Simulation summary

rev-vdW-DF2 + harmonic transition-state theory run on N migration (inward) at Al3Ta(110) (Al termination), 1.4 N nm⁻², initial state: lowest-energy site ≤ 2.15 Å deep, final state: lowest-energy site 2.15–5 Å deep (remark: not checked against measurements) finished: log₁₀(k/s⁻¹) at 200 °C = -0.7, log₁₀(k/s⁻¹) at 300 °C = 1.7, log₁₀(k/s⁻¹) at 400 °C = 3.3
harmonic transition-state theory on rev-vdW-DF2 run on reaction Rh(EtCp)(cod)* → Rh(cyclo[CH2CH2CHCHCH2CHCHCH])(EtCp)* + H* on Rh(111) precovered with 5.7 NH per nm², 1.57 nm² cell, cod: 1,5-cyclooctadiene (remark: this method missed its lab check on clean surfaces' barriers; may be too fast, as any rise to the separated fragments isn't counted) finished: log10 k_fwd (s⁻¹) at 200 °C = 3.1, log10 k_fwd (s⁻¹) at 300 °C = 4.8, log10 k_fwd (s⁻¹) at 400 °C = 6.0
RPBE//r2SCAN+rVV10 run on (101) face of α-cristobalite (SiO2) bearing 4.9 single silanols (≡Si–OH) per square nanometre, reaction B-O-H* + ZnEt2 → B-O-ZnEt* + C2H6 (next cycle's ligand exchange; following O-H* + BCl3 → O-BCl2* + HCl and then O-BCl2* + H2O → O-BCl(OH)* + HCl and then O-BCl(OH)* + H2O → O-B(OH)2* + HCl; the grafted B is bonded to one O of the surface), slab area 1.63 nm² per cell (remark: r2SCAN+rVV10 missed its lab check on barriers) finished: E_a (from the adsorbed state) = 0.68 eV, E_TS relative to the separated reactants = 1.10 eV, reverse activation energy relative to the adsorbed products = 1.74 eV, overall E_a (max. rise from any state to a later state, incl. desorption) = 1.10 eV
r2SCAN meta-GGA run on amorphous mixed oxide of indium, gallium and zinc in the atomic proportions 5:1:6, O atom (bonded to 3 In; 2.92 Å from the defect) at an O vacancy (charge +2; the missing O was bonded to 3 In and 1 Ga; nearest metals In at 2.4 Å, In at 2.5 Å, Ga at 2.6 Å, In at 2.8 Å and Zn at 3.4 Å) (remark: such values missed their lab check; a learned potential made the glass) finished: oxygen-17 quadrupolar coupling C_Q = 6.07 MHz, electric field gradient asymmetry parameter = 0.48
RPBE//rev-vdW-DF2 run on Al(CH3)2Cl* → Al(CH3)Cl* + CH3* on Al-terminated RuAl(100) with 1.9 PF3 nm⁻² preadsorbed, cell cross-section 1.07 nm^2 (remark: the surface itself rearranges) finished: transition-state energy relative to the gas-phase reactant = -0.17 eV, transition-state energy relative to that on the clean surface, both referenced to the gas phase = -0.08 eV
PBEsol on rescaled r2SCAN geometries run on additional Cl atom in a-W2N, in one cell, at the highest saddle of the easiest endless path, with nearby atoms W 2.40, W 2.47, W 2.49, N 2.57, W 2.57, N 2.62, N 2.66, W 2.71, W 2.95 Å away, without zero-point energy (remark: not checked against measurements; the glass itself settled at a saddle, which makes this unsure; for H in metallic glasses such barriers are mostly above the measured ones; a learned potential made the glass) finished: overall activation barrier per atom for permeation from Cl2 in the gas phase = 3.93 eV
HISS run on near-interface V_Si at the polar faces of 4H-SiC under nitrided SiO2, 1.3 Å into the 4H-SiC from interface 2, the C face, (000-1), of 4H-SiC against nitrided SiO2, at a site bonded to 2 C + 2 N (remark: one site in one model; one charge is only metastable; the same calculation in HSE06 missed its lab check) finished: position of the -3/-4 charge transition level relative to the valence-band maximum of 4H-SiC = 4.74 eV
HSE06 hybrid DFT run on an O dangling bond (backed by one Si) with F in place of the O near the interface of SiO2 on Si(110), 5.8 Å into the amorphous SiO2 from interface 1 (remark: one site in one model; shallow levels aren't counted) finished: thermodynamically stable charge state across the entire band gap of Si = 0.00 e
r2SCAN meta-GGA run on MgZnO2 in space group Pmc2₁ with 1.56% H substitution on the O sublattice, 6.6×10²⁰ cm⁻³, ordered alloy, periodic array of neutral dopants, site beside 2 Mg and 2 Zn, at the undoped r2SCAN lattice, site symmetry m, no spin-orbit coupling (remark: the same calculation in HSE06 missed its lab check; another form is close in energy, and other methods may prefer it) finished: optical mass for E ∥ a in the rigid-band model of the undoped crystal at matched electron density = 0.429 m₀, b-axis optical effective mass of the pure host with the Fermi level rigidly shifted to give the same electron density = 0.448 m₀, m_opt,∥c (undoped host, RBA, matched electron concentration) = 0.439 m₀
harmonic transition-state theory on optB88-vdW//rev-vdW-DF2 run on the reaction HCl* → Cl* + H* on Ni/Si-terminated NiSi(111) precovered with 6.9 Cl per nm², 1.16 nm² cell (remark: the same calculation in rev-vdW-DF2 missed its lab check on clean surfaces' barriers) finished: log10 k_fwd (s⁻¹) at 200 °C = 5.4, log10 k_fwd (s⁻¹) at 300 °C = 6.5, log10 k_fwd (s⁻¹) at 400 °C = 7.4, log10 of the reactive sticking coefficient at 300 °C, neglecting site blocking by the layer = -5.0
TASK run on an O vacancy near the interface of amorphous Al2O3 on ZnO(11-20), 2.3 Å into the ZnO from interface 1, at a site bonded to 4 Zn (remark: one site in one model; a metastable level in HSE06; the same calculation in HSE06 missed its lab check) finished: defect transition level (+2/+1) above E_V of ZnO = 1.51 eV, defect transition level (+1/0) above E_V of ZnO = 0.86 eV
r2SCAN on HSE06 geometries run on α-Al2O3 [R-3c], Ge on Al's site next to Mg on Al's site, charge -1, spin 1/2, about C3 symmetry, nucleus: O with 3 Al at 1.82 to 1.94 Å and 1 Ge at 2.04 Å, 2.04 Å from the atom with the most spin, mean of 3 alike (remark: this charge is never the stable one; in a test radical the isotropic part was over 25% off the all-electron value) finished: ¹⁷O A_iso = -138 MHz, ¹⁷O anisotropic HFCC A_aniso (A∥ = A_iso + 2A_aniso) = -19.8 MHz
r2SCAN+rVV10 run on polar orthorhombic (Pca21) ZrO2 with C on 3.12% of the anion sites and compensating vacancies on 3.12% of the O sites, stress-free, Zr32C2O60 cell, uniform polarization reversal with the polar and spacer layers swapping roles (remark: not checked against measurements) finished: ferroelectric switching energy barrier = 45.7 meV per formula unit, relative energy of the reversed state (initial state = 0, dopants not redistributed) = 44.8 meV per formula unit, P_s along c (ΔP/2) = 44.4 μC/cm²
r2SCAN+rVV10 run on single Cu adatom on bare C54-TiSi2(001) (remark: this method missed its lab check on metal adatoms; a lower site may have been missed; the adatom is metastable, as it's lower once it enters or rearranges the surface; the thin slab distorts; the surface is metastable, as it has a lower form) finished: adatom adsorption energy, E_ads = E(slab+atom) − E(slab) − E(atom) = -4.383 eV
rev-vdW-DF2 run on single Ag adatom on bare rutile TiO2(110) (remark: the same calculation in r2SCAN+rVV10 missed its lab check on metal adatoms; depends on the slab's thickness) finished: adatom adsorption energy, E_ads = E(slab+atom) − E(slab) − E(atom) = -0.828 eV
G0W0@ωB97X-D3(BJ)//ωB97X-D3(BJ) run on gaseous GaMe(PH3), name: methyl(phosphine)gallium (remark: not checked against measurements) finished: binding energy of occupied level 8 counted down from the HOMO, degenerate levels counted once = 25.2 eV